Sn8Ge4Pb3Si (Pm) was studied in LDA (remark: doubtful: it includes the strain energy of another functional's geometry), where its formation enthalpy equals 0.13 eV per atom.
Within SevenNet-l3i5 (machine-learned potential), WNi3 (Pm-3n) is found to have a formation enthalpy of -0.02 eV per atom.
Within rev-vdW-DF2, KRhSe2 (R-3m) (remark: doubtful: it includes the strain energy of another functional's geometry) is found to have a formation enthalpy of -0.73 eV per atom.
Within r²SCAN, Sc2IrNiPt2 (C2/m) is found to have a formation enthalpy of -0.91 eV per atom.
Within HSE, Sr5N2SeS (Cm) is found to have a formation enthalpy of -1.23 eV per atom.
TaNb3N4 (Pmm2) was studied in r²SCAN, where its formation enthalpy equals -1.34 eV per atom.
Within HSE, Hf2CN (P4/nmm) (remark: doubtful: it includes the strain energy of another functional's geometry) is found to have a formation enthalpy of -1.48 eV per atom.
Within BEEF-vdW, φ-AgIn2 (I4/mcm) (remark: doubtful: it includes the strain energy of another functional's geometry) is found to have a formation enthalpy of 0.01 eV per atom.